Computed values

| compound | case | functional | remark | total cross section for ionization by electron impact at 10 eV [Å²] | total cross section for ionization by electron impact at 12 eV [Å²] | total cross section for ionization by electron impact at 15 eV [Å²] | total cross section for ionization by electron impact at 20 eV [Å²] | total cross section for ionization by electron impact at 30 eV [Å²] | total cross section for ionization by electron impact at 50 eV [Å²] |
|---|---|---|---|---|---|---|---|---|---|
| gaseous MoClI | name: chloroiodomolybdenum | binary-encounter-Bethe (BEB) theory on G0W0 levels//ωB97X-D3(BJ) | not checked against measurements | 0.274 | 1.58 | 4.36 | 8.02 | 12.2 | 14.7 |
| gaseous GaBr3(PMe3) | name: tribromo(trimethylphosphine)gallium | binary-encounter-Bethe (BEB) theory on G0W0 levels//ωB97X-D3(BJ) | not checked against measurements | 0.0743 | 2.09 | 6.15 | 13.0 | 21.8 | 28.0 |
| gaseous CH3CF2 | name: 1,1-difluoroethyl radical | binary-encounter-Bethe (BEB) theory on G0W0 levels//ωB97X-D3(BJ) | not checked against measurements | 0.0301 | 0.134 | 0.296 | 1.32 | 3.50 | 5.77 |
| gaseous Ag(O2CH) | name: (formato)silver | binary-encounter-Bethe (BEB) theory on G0W0 levels//ωB97X-D3(BJ) | not checked against measurements | 0.0186 | 0.420 | 1.51 | 3.83 | 7.15 | 10.2 |
| gaseous IrFCl2 | name: dichlorofluoroiridium | binary-encounter-Bethe (BEB) theory on G0W0 levels//ωB97X-D3(BJ) | not checked against measurements | 0.00272 | 0.414 | 1.80 | 4.87 | 9.08 | 12.6 |
| gaseous [LiH]2 | name: lithium hydride dimer | binary-encounter-Bethe (BEB) theory on G0W0 levels//ωB97X-D3(BJ) | not checked against measurements | 0.589 | 1.68 | 3.00 | 4.38 | 5.49 | 5.64 |
| gaseous Ru(allyl)(CO)2 | name: (allyl)dicarbonylruthenium | binary-encounter-Bethe (BEB) theory on G0W0 levels//ωB97X-D3(BJ) | not checked against measurements | 0.620 | 1.78 | 3.71 | 7.91 | 14.1 | 19.3 |
| gaseous Se(SiH3)Cl | name: chloro(silyl)selenium | binary-encounter-Bethe (BEB) theory on G0W0 levels//ωB97X-D3(BJ) | not checked against measurements | 0.149 | 0.732 | 2.49 | 5.70 | 9.74 | 12.3 |
| gaseous SiCl2(NEtMe) | name: dichloro(ethylmethylamido)silicon | binary-encounter-Bethe (BEB) theory on G0W0 levels//ωB97X-D3(BJ) | not checked against measurements | 0.282 | 0.818 | 3.05 | 7.94 | 14.8 | 20.2 |